With WC, we obtain for monoclinic Sc₆Si₂Te₃Se [C2] (remark: doubtful: it includes the strain energy of another functional's geometry) a Sc₃SiSe₂–Sc₃SiTe₂ mixing energy (Immm endmembers as reference) of 11.75 meV atom⁻¹.